Calculated properties

compound & symmetry & method & formation energy from the elements [eV/atom] \\
\hline
ordered RuSe$_{1.5}$Te$_{0.5}$ & P3m1, no. 156 & PBE+D3(BJ) & -0.10 \\